[HSEsol] Y2SiS (space group P4/mmm, #123), on the lattice of Y2SiSe: density of states N(E) averaged over approximately EF ± 0.2 eV = 0.139 states/eV per atom
[r2SCAN meta-GGA] CaMg5N2Bi2 (space group I4/mmm, #139): bulk elastic modulus = 77 GPa
[HSE06 hybrid DFT] MgCuZn (space group Pm, #6): ΔEf = -0.1 eV per atom
[DD-RSH-CAM] NaAlPH (space group P63mc, #186): computed energy gap = 3.5 eV
[r2SCAN-L] NbZn (space group P21/m) (remark: doubtful: it includes the strain energy of another functional's geometry): ΔEf = 0.0 eV per atom
[HSE12s] scandium digermanide (space group Cmcm, #63), +1% biaxial strain in the (001) plane: density of states N(E) averaged over approximately EF ± 0.2 eV = 0.363 states/eV per atom, E_strain = 1.874 meV atom⁻¹, average of the two in-plane principal stresses (tension taken as positive) = 1.626 GPa
[r2SCAN meta-GGA] AgGa3As2S2 (space group P-4m2, #115), on the lattice of AgGa3As2Se2: lowest optical phonon frequency at Γ (imaginary shown as negative) = 37.94 1/cm
[HSE06 hybrid DFT] low-pressure magnesium boronitride, -1.5% biaxial strain in the (0001) plane: lowest optical phonon frequency at Γ (imaginary shown as negative) = 54.68 1/cm
[r2SCAN meta-GGA] MgCd2Se2Te (space group Imm2, #44): highest phonon frequency at q = 0 for the cell used in the calculation = 281.0 1/cm
[PET-OMat-S (machine-learned potential)] CsIrS2 (space group R3m, #160): lowest optical phonon frequency at Γ (imaginary shown as negative) = 61.66 1/cm
[PET-MAD-S 1.6 (machine-learned potential)] ordered Si1.5Ge0.5C3 (space group Cm, #8), -0.75% biaxial strain in the (100) plane (remark: without LO-TO splitting): ω_max(Γ) = 991 1/cm
[DFT (PBEsol)] RhCo7 (space group Fm-3m, #225), on the lattice of RhCu7: computed energy gap = 0.0 eV